DFT results

Compound	Symmetry	Functional	Result
Na2PmAcTe4	P2/m, No. 10	r2SCAN+rVV10	formation energy from the elements -1.61 eV atom⁻¹
CaFe2PN	Cmcm	r2SCAN + spin-orbit coupling	MAE density 1.82 MJ/m³; magnetic anisotropy ΔE 0.38 meV per magnetic atom